First-principles data

Calculations on one NO molecule on free-standing monolayer h-BN with a ten-atom, two-ring pore whose 8 edge atoms are each terminated by one H (at the top of the barrier to passing through, sides of the relaxed defect inequivalent, one called upper) with r2SCAN+rVV10 yield a d(N–O) in the molecule of 1.161 Å, an enlargement of the opening, measured as the mean in-plane movement of the guest's nearest neighbours away from it of 0.09 Å, a largest sheet-atom displacement of 0.97 Å, a sheet deformation energy of 0.11 eV and a net spin moment of 1 μ_B.